Computed values

Task: estimate the r2SCAN+rVV10 result for P6/mmm YSi2(10-11) on I-42d CuGaSe2(110).
Answer: shortest distance across 2.33 Å and interface dipole -0.66 eV

Task: estimate the r2SCAN+rVV10 result for P4/mmm TiAl(101) on P4/mmm NbRu(101).
Answer: work of separation 4.28 J/m², shortest distance across 2.40 Å and contact potential -0.11 eV